Within TASK, Al2GaIn3As6 (No. 8) (biaxially strained by +2.4% in the (001) plane) is found to have an onset of the high-absorption region (α ≥ 10/μm) of 2.447 eV, a reflectance R at λ = 589 nm of 29.11 %, a 589 nm refractive index of 3.328, an Im(ñ) at 589 nm of 0.223, a 193 nm refractive index of 1.966 and an Im(ñ) at 193 nm of 2.357.
When MoSe2 (P63/mmc) at ambient pressure is measured, the refractive index is 4.22. Within revTPSS, MoSe2 (No. 187) (pressurized to 0.5 GPa) is found to have an onset of the high-absorption region (α ≥ 10/μm) of 1.779 eV, a reflectance R at λ = 589 nm of 42.97 %, a 589 nm refractive index of 4.681, an Im(ñ) at 589 nm of 0.747, a 193 nm refractive index of 1.312 and an Im(ñ) at 193 nm of 2.371.
Hg4Se3S (Pm) was studied in rev-vdW-DF2, where its onset of the high-absorption region (α ≥ 10/μm) equals 1.938 eV, its 589 nm refractive index equals 4.287, its Im(ñ) at 589 nm equals 0.821, its 193 nm refractive index equals 0.974 and its Im(ñ) at 193 nm equals 1.719.
When unstrained SnTe (Fm-3m) is measured, the refractive index is 6.5. rock-salt SnTe (+1.5% axial strain along [111] at fixed cross-section) was studied in mBJ, where its onset of the high-absorption region (α ≥ 10/μm) equals 0.852 eV, its reflectance R at λ = 589 nm equals 72.31 %, its 589 nm refractive index equals 3.101, its Im(ñ) at 589 nm equals 5.289, its 193 nm refractive index equals 1.550 and its Im(ñ) at 193 nm equals 1.668.
Zn2Be2STe3 (No. 25) (pressurized to 2 GPa) was studied in HSE06, where its onset of the high-absorption region (α ≥ 10/μm) equals 3.866 eV, its reflectance R at λ = 589 nm equals 20.79 %, its 589 nm refractive index equals 2.676, its Im(ñ) at 589 nm equals 0.000, its 193 nm refractive index equals 2.730 and its Im(ñ) at 193 nm equals 2.788.
AlGaSbAs (No. 25) was studied in TASK, where its onset of the high-absorption region (α ≥ 10/μm) equals 2.463 eV, its reflectance R at λ = 589 nm equals 30.21 %, its 589 nm refractive index equals 3.430, its Im(ñ) at 589 nm equals 0.190, its 193 nm refractive index equals 1.552 and its Im(ñ) at 193 nm equals 2.697.
Within r²SCAN, Pb2HfTiO6 (P4/mmm) is found to have an onset of the high-absorption region (α ≥ 10/μm) of 3.441 eV, a reflectance R at λ = 589 nm of 21.78 %, a 589 nm refractive index of 2.750, an Im(ñ) at 589 nm of 0.000, a 193 nm refractive index of 2.477 and an Im(ñ) at 193 nm of 1.472.
Within r²SCAN, ZnHgMg2S4 (No. 8) (biaxially strained by +3% in the (010) plane) is found to have an onset of the high-absorption region (α ≥ 10/μm) of 2.845 eV, a reflectance R at λ = 589 nm of 19.73 %, a 589 nm refractive index of 2.585, an Im(ñ) at 589 nm of 0.173, a 193 nm refractive index of 2.402 and an Im(ñ) at 193 nm of 1.501.
Within r²SCAN+D3(BJ), Al2SeSCl2 (No. 6) (uniaxially strained by +2.4% along [010]) is found to have an onset of the high-absorption region (α ≥ 10/μm) of 4.910 eV, a reflectance R at λ = 589 nm of 12.13 %, a 589 nm refractive index of 2.069, an Im(ñ) at 589 nm of 0.000, a 193 nm refractive index of 2.586 and an Im(ñ) at 193 nm of 1.627.
Within HSE06, Mg2Ge5ZnO8 (P4mm) is found to have an onset of the high-absorption region (α ≥ 10/μm) of 3.873 eV, a reflectance R at λ = 589 nm of 16.41 %, a 589 nm refractive index of 2.362, an Im(ñ) at 589 nm of 0.000, a 193 nm refractive index of 2.163 and an Im(ñ) at 193 nm of 1.559.
CdBa2Se2F2 (No. 115) (shear strain of +1.2% between the [100] and [001] directions) was studied in r²SCAN, where its onset of the high-absorption region (α ≥ 10/μm) equals 3.494 eV, its reflectance R at λ = 589 nm equals 16.23 %, its 589 nm refractive index equals 2.349, its Im(ñ) at 589 nm equals 0.000, its 193 nm refractive index equals 1.717 and its Im(ñ) at 193 nm equals 1.284.
Within HSE06, MgLa2ZrO6 (R-3) is found to have an onset of the high-absorption region (α ≥ 10/μm) of 6.639 eV, a reflectance R at λ = 589 nm of 11.45 %, a 589 nm refractive index of 2.023, an Im(ñ) at 589 nm of 0.000, a 193 nm refractive index of 2.732 and an Im(ñ) at 193 nm of 0.053.